DFT results

We ran LAK on r²SCAN geometries on an O atom (bonded to 1 In, 1 Ga and 1 Zn at 1.80 to 2.22 Å) in non-crystalline InGaZnO₄ formed by cooling at 270 kelvin per picosecond (melt-quench model no. 8, without defects) (remark: such values missed their lab check; a learned potential made the glass) and found that its quadrupole coupling C_Q of ¹⁷O is 4.98 MHz.

We ran LAK on r²SCAN geometries on an O atom (bonded to 1 In, 2 Ga and 1 Zn at 1.83 to 2.25 Å) in amorphous In-Ga-Zn-O (In:Ga:Zn = 2:1:1) (melt-quench model no. 6, without defects) (remark: such values missed their lab check; a learned potential made the glass) and found that its quadrupole coupling C_Q of ¹⁷O is 3.37 MHz.

We ran r²SCAN with semicore states on an O atom (bonded to 2 In, 1 Ga and 1 Zn at 1.83 to 2.44 Å) in amorphous In-Ga-Zn-O (In:Ga:Zn = 2:2:1) (melt-quench model no. 1, without defects) (remark: such values missed their lab check; a learned potential made the glass) and found that its quadrupole coupling C_Q of ¹⁷O is 2.90 MHz.

We ran LAK on r²SCAN geometries on an O atom (bonded to 3 In and 1 Zn at 1.94 to 2.28 Å) in amorphous In-Ga-Zn-O (In:Ga:Zn = 4:2:3) (melt-quench model no. 4, without defects) (remark: such values missed their lab check; a learned potential made the glass) and found that its quadrupole coupling C_Q of ¹⁷O is 1.67 MHz.

When an O atom (bonded to 3 In; to 3 In and 1 Ga without the defect; 2.87 Å from the defect) at an O vacancy holding one H (charge -1; as H on metal; the missing O was bonded to 1 In and 2 Ga; nearest metals Zn at 1.7 Å, In at 1.8 Å, In at 2.3 Å, In at 2.4 Å and Ga at 3.5 Å) in amorphous In-Ga-Zn oxide (In:Ga:Zn = 4:1:1) is calculated with HSE06 on r²SCAN geometries (remark: such values missed their lab check; a learned potential made the glass; metals trap two of the electrons, and in HSE06 such forms are almost never as stable as charge +1; the sign means little, as η is near 1), the quadrupole coupling C_Q of ¹⁷O is 3.35 MHz.